Computed values

When the gas-phase ligand-exchange reaction SnCl2 + BH3 → SnHCl + BH2Cl is calculated with collision-limit rate theory on r2SCAN-D4//ωB97X-D3(BJ) (remark: not checked against measurements; no saddle was found, and the real rate may be far lower), the base-10 logarithm of an upper limit to the limiting high-pressure rate constant k_∞ in cm³ molecule⁻¹ s⁻¹ at 100 °C is -15.8, the base-10 logarithm of an upper limit to the limiting high-pressure rate constant k_∞ in cm³ molecule⁻¹ s⁻¹ at 200 °C is -14.3, the base-10 logarithm of an upper limit to the limiting high-pressure rate constant k_∞ in cm³ molecule⁻¹ s⁻¹ at 300 °C is -13.2 and the base-10 logarithm of an upper limit to the limiting high-pressure rate constant k_∞ in cm³ molecule⁻¹ s⁻¹ at 400 °C is -12.5.
We ran ωB97M(2)//PBE0-D3(BJ) on the gas-phase reaction WCl3(NH2)3 → WCl3(NH2)2 + NH2 (remark: not checked against measurements) and found that its BDE_298 is 223.2 kJ mol⁻¹.
We ran LAK on r2SCAN geometries on an O atom (bonded to 3 In and 1 Zn; 2.72 Å from the defect) at an O vacancy holding one H (charge -1; as H on metal; the missing O was bonded to 4 In; nearest metals In at 1.9 Å, In at 2.2 Å, In at 2.3 Å, In at 2.7 Å and Zn at 2.9 Å) in a-In-Zn-O (cation ratio In:Zn = 1:2) (remark: such values missed their lab check; a learned potential made the glass; it may ionize in a larger cell; metals trap two of the electrons, and in HSE06 such forms are almost never as stable as charge +1; the sign means little, as η is near 1) and found that its ¹⁷O NMR quadrupolar coupling parameter C_Q is 2.76 MHz.
When the band of the N-H stretch of hydrogen-bonded NH bonded to two Si (the lower in wavenumber of 2 such; one mode per cell) at the reacting site after the step N-H* + SiMe3Cl → N-SiMe2Cl* + CH4 on β-Si3N4(0001) covered with NH2 (6.0 nm⁻²) and NH (6.0 nm⁻²) (computational cell 1.5 nm² in area) is calculated with rev-vdW-DF2 (remark: such values missed their lab check in r2SCAN+rVV10; the product may have lower forms), the harm. freq. is 3045 cm⁻¹.
We ran PBE0-D3(BJ)//ωB97X-D3(BJ) on the gas-phase dissociation CoHCl → CoH + Cl (remark: not checked against measurements) and found that its BDE at 0 K is 4.03 eV.
When NbRuB (Pmma) (r²SCAN geometry, b < c < a setting) is calculated with DFT (r2SCAN), the product of bulk resistivity and electron mean free path for current along a, with constant mean free path is 23.0 ×10⁻¹⁶ Ω m², the ρ₀λ product along b (constant mean free path approximation) is 7.94 ×10⁻¹⁶ Ω m², the ρ₀λ product along c (constant mean free path approximation) is 34.7 ×10⁻¹⁶ Ω m² and the ρλ product (constant mean free path, from the direction-averaged conductivity) is 15.1 ×10⁻¹⁶ Ω m².
We ran transition-state theory on r2SCAN+rVV10 on one H2 molecule in compacted SiO2 glass (one amorphous cell, at its Si6O6 ring bottleneck, nearest atom 1.82 Å from the center in the gas-free matrix, minimum penetrant–matrix distance H–O 2.25 Å) (remark: not checked against measurements; the glass is a bond-switching model; uncertain by an order of magnitude or more; a real film may be far more permeable) and found that its log₁₀ gas permeability in mol·m/(m²·s·Pa), that cell, dilute limit, 25 °C is -27.0, its log₁₀ gas permeability in mol·m/(m²·s·Pa), that cell, dilute limit, 200 °C is -22.0, its log₁₀ gas permeability in mol·m/(m²·s·Pa), that cell, dilute limit, 400 °C is -19.4 and its log₁₀ gas permeability in mol·m/(m²·s·Pa), that cell, dilute limit, 900 °C is -16.7.
When the step in which adsorbed CH3C(CH)CHC(CH3)CH2O and adsorbed O react to give adsorbed CH3C(C)CHC(CH3)CH2O and adsorbed OH on Ru(0001) is calculated with RPBE//rev-vdW-DF2, the activation barrier with respect to the separately adsorbed reactants is 1.42 eV.
We ran DFT (r2SCAN) on S impurity at the bcc-Mo Σ13(431)[-111] STGB (1 solute atom per 1.01 nm²) (remark: only its sign was checked against measurements) and found that its change in ideal work of separation per segregant atom, Rice-Wang thermodynamic model, segregant at its most favourable site on either fracture surface (negative if embrittling) is -2.60 eV and its solute-induced change in work of separation, with the solute at its most stable site on either fracture surface is -0.41 J/m^2.
We ran r2SCAN+rVV10 on a free-standing (101) slab of tetragonal (P42/nmc) ZrO2 with 5 cation layers (indexing cell 3.6 Å × 3.6 Å × 5.2 Å, NH3 uptake of 3 per 45 Å² per side) (remark: not checked against measurements) and found that its energy of the uncleaved crystal above the bulk monoclinic phase (space group P21/c) is 60.9 meV per cation.
We ran LAK on r2SCAN geometries on an O atom (bonded to 1 In and 2 Ga at 1.90 to 2.14 Å) in non-crystalline In–Ga–Zn oxide with [In]:[Ga]:[Zn] = 1:4:1 (sample 2, generated by quenching, no defect introduced) (remark: such values missed their lab check; a learned potential made the glass) and found that its ¹⁷O NMR quadrupolar coupling parameter C_Q is 3.33 MHz.
When V_{Si} in zirconium silicate (ZrSiO4) (I4_1/amd) (charge -4, atom: Si with 4 O at 1.62 to 1.63 Å, 3.6 Å from the defect) is calculated with PBEsol ΔSCF on r2SCAN geometries (remark: such values missed their lab check; the frozen core may make Si's shifts 10 to 20% too large), the change in silicon 2p binding energy from its perfect-crystal value is -0.96 eV.
We ran ωB97M-V/SMD//B3LYP-D4 on the first transition state in the aqueous cleavage of the B-F bond of [B(OH)F2-F]⁻ by acid hydrolysis with H3O⁺ (3 further explicit waters, etchant at 1 mol/L, dissociative path; at this point: B-F breaks and H transfer) and found that its B-F Wiberg bond order (bond to the leaving group) is 0.18, its IAO charge on the central B atom is 1.10 e and its IAO charge q(F) of the leaving atom is -0.55 e.
We ran ωB97X-D3(BJ) on the gas-phase abstraction Ru(C2H5)Cp(CO)2 + CH3 → Ru(CH3CH)Cp(CO)2 + CH4 and found that its length of the reacting C–H bond in the first reactant is 1.10 angstrom, its Mayer bond order of the first reactant's reacting carbon–hydrogen bond is 0.95, its net charge on the Ru atom in reactant 1 by Hirshfeld partitioning is 0.33 e and its Hirshfeld atomic charge of the carbon at the reaction centre in the first reactant is -0.20 e.
When the aqueous cleavage of the Si-Si bond of SiH3-SiH3 (a cluster model of silicon) by F⁻ (3 further explicit waters, etchant at 1 mol/L, associative path) is calculated with r2SCAN-D4/SMD//B3LYP-D4 (remark: this method missed its lab check), the ΔG(separated reactants → product complex) at 25 °C is -29.7 kJ mol⁻¹.
We ran r2SCAN+rVV10 on 1,5-cyclooctadiene adsorbed on hydroxylated α-Al2O3(0001), with 15.3 bridging OH per nm² (coverage 0.73 per nm², intact) and found that its Bader net charge on the adsorbed molecule or its fragments is 0.03 e and its ΔE_vac on adsorption is 0.35 eV.
When an In atom (bonded to 4 O and 1 H; to 4 O without the defect; 2.05 Å from the defect) at interstitial H (charge -1; as H on metal; nearest metals Zn at 1.6 Å, In at 2.0 Å, Zn at 2.8 Å, Zn at 3.5 Å and Zn at 3.6 Å) in non-crystalline In–Ga–Zn oxide with [In]:[Ga]:[Zn] = 2:1:2 is calculated with DFT (r2SCAN) (remark: such values missed their lab check, which had only other elements; a learned potential made the glass; usually not the lowest form at this charge), the indium-115 quadrupolar coupling C_Q is 263 MHz and the EFG asymmetry parameter η is 0.27.
We ran rev-vdW-DF2 on W occupying a single Si vacancy 2.6 Å below the MnP-type RhSi(011) surface with Si termination (cell edges b₀ < a₀ < c₀) (remark: this method missed its lab check on pure metals; a whole plane shifted sideways, so it may depend on the slab's size; reference state: a whole plane shifted sideways, so it may depend on the slab's size) and found that its E_segr from a like site at 4.2 Å depth to this site (negative if exothermic) is -0.53 eV.
We ran ωB97M-V//ωB97X-D3(BJ) on the gas-phase dissociative ionization e⁻ + GeCl2(NH2) → GeCl(NH2) + Cl⁺ + 2 e⁻ (remark: not checked against measurements) and found that its E_th (thermochemical, 0 K) is 14.87 eV.
When the initial uptake of (benzene)(1,3-cyclohexadiene)ruthenium after the inhibitor (dimethylamino)trimethylsilane (100 Pa; a full layer wherever it stays) on adsorbate-free Ru(0001) against model SiOCH (methylated a-SiO2, 2.8 Si-bound CH3 and 1.4 OH per square nanometre) (precursor gas at 10 Pa) is calculated with transition-state theory on optB88-vdW//r2SCAN+rVV10 (no better than guessing on published processes) (remark: r2SCAN+rVV10 missed its lab check on sticking probabilities; first steps on ideal surfaces, not a film's selectivity; one patch of a glass that a learned potential made; the limits are for a further step that takes 1 s or no time; the slab may have a lower form; this approach missed its lab check on selectivity; uptake on Ru(0001) may be too high; uptake on SiOCH may be too low), the lower bound on the base-10 logarithm of the uptake rate on Ru(0001) relative to SiOCH at 250 °C is 12.2, the lower bound on the base-10 logarithm of the uptake rate on Ru(0001) relative to SiOCH at 350 °C is 10.5, the upper limit of the common logarithm of the uptake rate on Ru(0001) divided by that on SiOCH, 250 °C is 15.1 and the upper limit of the common logarithm of the uptake rate on Ru(0001) divided by that on SiOCH, 350 °C is 15.1.
When oxygen vacancy (V_O) in low-density amorphous InGaZnO4 (ρ = 4.75 g/cm³) (mean over samples) is calculated with DD-PBE0 + transition-state theory with r2SCAN prefactors (remark: a learned potential made the glass; not checked against measurements), the E_a(D) of the defect (q = +2, 100–400 °C) is 1.69 eV.
We ran PBEsol on HSE06 geometries on an O vacancy with added NH (charge 0; 1.1 Å into the amorphous In3GaZn2O8 from the interface; nearest its centre are N at 0.5 Å, H at 0.5 Å and Ga at 2.1 Å) in a stack of amorphous Al2O3/amorphous In3GaZn2O8 heterostructure (remark: atoms' shifts narrowly missed their lab check; one small model of the interface) and found that its initial-state shift in the 2p binding energy of one gallium atom caused by the defect centered 3.4 Å away is 0.12 eV, its initial-state shift in the 1s binding energy of one oxygen atom caused by the defect centered 3.5 Å away is -0.07 eV, its initial-state shift in the 2p binding energy of one zinc atom caused by the defect centered 3.5 Å away is 0.00 eV, its initial-state shift in the 1s binding energy of one oxygen atom caused by the defect centered 3.7 Å away is -0.02 eV and its initial-state shift in the 3d binding energy of one indium atom caused by the defect centered 3.7 Å away is 0.04 eV.
When surface-bound Ru(CH3)F4 on aluminum-terminated RuAl(100) is calculated with rev-vdW-DF2 (remark: this method missed its lab check), the E_form using solid Ru and CH4, HF and H2 gases as references is -3.92 eV.
When gaseous GeH2(NMe3)⁺ (doublet, cation of: dihydrido(trimethylamine)germanium) is calculated with ωB97X-D3(BJ), the Ge(center)–H(ligand) distance is 1.538 angstrom, the distance between the germanium and nitrogen atoms is 1.991 angstrom, the H–Ge–H interatomic angle is 116 degrees and the angle H-Ge-N is 102 degrees.